Computed values

[rev-vdW-DF2] dissociation of adsorbed CH3C(CH)C(CH)CH3 into adsorbed CH3C(C)C(CH)CH3 and H on the Al/Ru-terminated RuAl(110) surface: length of the breaking C-H bond in the transition state = 1.52 Å, transition-state imaginary-mode wavenumber with immobile slab atoms, sign dropped = 745 1/cm, net atomic Bader charges summed over the adsorbate in the transition state = -1.35 e, ZPVE correction to the forward barrier height = -0.10 eV
[rev-vdW-DF2] reaction CH3C(O)CHCCCH* + O* → CH2C(O)CHCCCH* + OH* on the Rh(100) surface: length of the breaking C-H bond in the transition state = 1.42 Å, forming H-O bond distance at the TS = 1.41 Å, transition-state imaginary-mode wavenumber with immobile slab atoms, sign dropped = 1411 1/cm, net atomic Bader charges summed over the adsorbate in the transition state = -1.40 e, ZPVE correction to the forward barrier height = -0.13 eV
[rev-vdW-DF2] loss of one H atom from adsorbed CHC(O)CHC(O)O to the Pt(111) surface, leaving CC(O)CHC(O)O* and H*: length of the breaking C-H bond in the transition state = 1.33 Å, transition-state imaginary-mode wavenumber with immobile slab atoms, sign dropped = 119 1/cm, net atomic Bader charges summed over the adsorbate in the transition state = -0.74 e, ZPVE correction to the forward barrier height = -0.14 eV
[rev-vdW-DF2] surface decomposition of CH3CH(CH3)CH3* to CH3CH(CH2)CH3* + H* on the Al termination of NiAl(100): length of the breaking C-H bond in the transition state = 1.50 Å, transition-state imaginary-mode wavenumber with immobile slab atoms, sign dropped = 1272 1/cm, net atomic Bader charges summed over the adsorbate in the transition state = -0.79 e, ZPVE correction to the forward barrier height = -0.17 eV